Computed values

Crystal & Space group & Case & Method & Remark & Result \\
\hline
Mo(110)/wz-Al0.67Sc0.33N(0001)/Mo(110) heterostructure under short-circuit conditions & - & 8 cation planes thick, ordered alloy with zigzag chains of the rarer cation, bcc Mo strained to fit the film, single domain, with 1/3 O added for each outermost cation at its top interface, polarized away from the top interface, at the interface that the polarization points away from & r2SCAN+rVV10 & not checked against measurements; an interface reacted & area-normalised count of contacts from film nitrogen to electrode molybdenum 20.5 per nm²; shortest contact distance between film N and electrode Mo atoms 1.96 Å; average N(film)–Mo(electrode) contact distance 2.17 Å; area-normalised count of contacts from film oxygen to electrode molybdenum 6.0 per nm²; shortest contact distance between film O and electrode Mo atoms 2.10 Å; average O(film)–Mo(electrode) contact distance 2.21 Å \\
the reaction MoF6* → MoF5* + F* on Si-terminated Mo3Si(110) precovered with 5.2 I per nm² & - & 1.35 nm² cell & RPBE//rev-vdW-DF2 & - & intrinsic activation energy of the surface step, from the adsorbed reactant 0.21 eV \\
B replacing the dangling-bond Si (backed by two Si and one O) near HfSiO4 on Si(001) & - & in the silicon, 0.7 Å away from interface 1 with HfSiO4, top (001) face & HISS & one site in one model; a metastable level in HSE06; a nearby site is lower; a lower state of another sort isn't counted; includes a wider rearrangement of the stack; the carrier is trapped on other atoms nearby; the same calculation in HSE06 missed its lab check & ε(+1/0) − E_VBM, Si 0.91 eV \\
(101) surface of α-cristobalite SiO2 with 4.9 Q³ silanols per nm² & - & reaction La-O-H* + InMe3 → La-O-InMe2* + CH4 (next cycle's ligand exchange; following O-H* + LaCp3 → O-La(C5H5)2* + CpH and then O-La(C5H5)2* + H2O → O-La(C5H5)(OH)* + CpH and then O-La(C5H5)(OH)* + H2O → O-La(OH)2* + CpH; the grafted La is bonded to two O and two OH of the surface), periodic cell with a 1.63 nm² cross section & transition-state theory on r2SCAN+rVV10 & this method missed its lab check on barriers; a higher saddle may lie on the way; the reference surface relaxed to a lower form; the starting fragment isn't quite the equation's & log10 of the reaction rate per free site (s⁻¹) from the gas phase at 1 Torr and 300 °C 3.2; log10 of the reaction rate per free site (s⁻¹) from the gas phase at 1 Torr and 400 °C 2.8; log10 of the first-order rate constant in s⁻¹ for barrier crossing from the adsorbed state at 100 °C 0.1; log10 of the first-order rate constant in s⁻¹ for barrier crossing from the adsorbed state at 200 °C 2.5; log10 of the first-order rate constant in s⁻¹ for barrier crossing from the adsorbed state at 300 °C 4.0; log10 of the first-order rate constant in s⁻¹ for barrier crossing from the adsorbed state at 400 °C 5.1 \\
clean Si0.25Ge0.75(001)-2×1 slab & - & band of the scissor of BH2 bonded to Si (one mode per cell) at the reacting site after the step BH3(g) → BH2* + H* (at the two atoms of one dimer (bare Si and bare Si)), lateral cell size 2.5 nm² & r2SCAN+rVV10 & not checked against measurements; the product may have lower forms & IR intensity per cell from the dynamic dipole normal to the surface 12 km/mol \\
bare Cu(111) substrate & - & ordered monolayer of the alcohol C10H5F17O (R-OH → RO* + ½ H2, R = 1H,1H,2H,2H-perfluorodecyl), 2.6 × 10¹⁴ molecules/cm², 1 per cell & r2SCAN+rVV10 on rev-vdW-DF2 geometries & this kind of calculation missed its lab check; such changes were mostly too negative & coating-induced work function change 0.11 eV \\
amorphous indium gallium zinc oxide with an atomic ratio of In:Ga:Zn = 2:1:3 & - & Zn atom (bonded to 4 O at 1.87 to 2.08 Å), defect-free quenched configuration #4 & r2SCAN with semicore states & such values missed their lab check; a learned potential made the glass; the sign means little, as η is near 1 & C_Q(⁶⁷Zn) -27.8 MHz \\
amorphous In-Zn-O with In:Zn = 5:1 & - & Zn atom (bonded to 4 O; 3.56 Å from the defect) at interstitial H (charge -1; as H on metal; nearest metals In at 1.9 Å, In at 1.9 Å, In at 2.3 Å, In at 3.0 Å and Zn at 3.6 Å) & HSE06 on r2SCAN geometries & such values missed their lab check; a learned potential made the glass; usually not the lowest form at this charge & C_Q(⁶⁷Zn) 24.4 MHz \\
A-type lanthanum sesquioxide & - & substitutional vanadium impurity at the La site, charge 0, spin 1, about C3v symmetry, nucleus: La with 7 O at 2.36 to 2.75 Å, 3.93 Å from the atom with the most spin, mean of 6 alike & DD-PBE0 on HSE06 geometries & hardly checked against measurements for such a metal; the isotropic part lacks core polarization & isotropic hyperfine constant a_iso of ¹³⁹La -1.81 MHz; axial component T of the ¹³⁹La A-tensor (A∥ = a_iso + 2T) -0.22 MHz \\
monoclinic zirconium(IV) oxide & P21/c & substitutional Ge impurity at the Zr site neighboring a substitutional C impurity at the O site, charge +1, spin 1/2, on the O site with 4 Zr at a mean 2.21 Å, about C1 symmetry, nucleus: C with 1 O at 1.41 Å, 1 Ge at 1.90 Å and 2 Zr at 2.33 to 2.72 Å, part of the defect and with the most spin & r2SCAN on HSE06 geometries & this charge is never the stable one & local spin population from Voronoi analysis 0.720 electrons \\
Cl diffusion along the coincidence interface of Ir(111) with two sheets of graphene & - & 13:16 surface unit cell match, twist angle 13.9°, graphene strain -0.5% and -0.5% & RPBE+D4 & the same calculation in r2SCAN missed its lab check; an idealized interface & relative stability of substitutional Cl (energy above the lowest-energy Cl state there) 0.74 eV \\
migration of molybdenum in the plane of the coincidence interface between Rh(111) and the N-terminated (111) face of TiN & - & commensurate 16:13 interface supercell, rotated 13.9°, TiN strained -0.4%/-0.4% & r2SCAN & this method missed its lab check; an idealized interface & diffusion activation energy along [-101], including any defect formation 2.48 eV; diffusion activation energy along [1-21], including any defect formation 2.48 eV; minimum activation energy over directions, referenced to bulk diffusion -1.45 eV; Ea,gb(min) − Ea,bulk + ΔE_seg -1.92 eV \\
divanadium nitride (V2N) & P-31m & Cr_i migration & r2SCAN & - & Bader charge of Cr in the lowest-energy configuration -0.74 e; μ(Cr) in the lowest-energy state 0 Bohr magnetons; relaxation volume Ω_rel of the lowest-energy state 13.7 Å³; minimum Cr-V distance in the ground state 1.95 Å \\
hydroxylated alpha-Al2O3 (0001) carrying 15.3 × 10¹⁴ bridging OH/cm² & - & band of the symmetric Al-O stretch of OH bonded to two Al (one mode per cell) at the reacting site after the step O-H* + (O)2HfCl2* → (O)3HfCl* + HCl (earlier: HfCl4 binds at O-H and loses Cl as HCl, then the grafted group loses Cl as HCl to another O-H), lateral cell size 1.4 nm² & r2SCAN+rVV10 & the product may have lower forms & average length of the bonds undergoing the stretching vibration 1.821 Å; interatomic force constant along the bond axis, from the Cartesian Hessian 10.4 eV/Å² \\
zeta-diniobium pentoxide & - & substitutional Se impurity at the O site, 8f position, CN = 2 (Nb), average neighbour distance 1.94 Å & HSE06 & - & d_min(Se–O), q = +6 1.64 Å; Se displacement from the ideal lattice site, charge state +6 1.47 Å; d_min(Se–O), q = +4 1.72 Å; Se displacement from the ideal lattice site, charge state +4 1.35 Å; d_min(Se–O), q = +2 1.82 Å; Se displacement from the ideal lattice site, charge state +2 0.77 Å \\
zinc monoselenide (ZnSe) & - & substitutional As impurity at the Zn site, [defect] = 1×10²⁰ cm⁻³, q = +1, ignoring scattering from mobile carriers & HSE06 (partly with r2SCAN force constants) + T-matrix and Boltzmann transport & the same calculation in r2SCAN missed its lab check on dopants that give free carriers; the defect's scattering is probably a little low; from a small supercell, whose images affect the defect strongly & lattice thermal conductivity at 300 K with defect scattering from force-constant changes only 9.95 W m-1 K-1 \\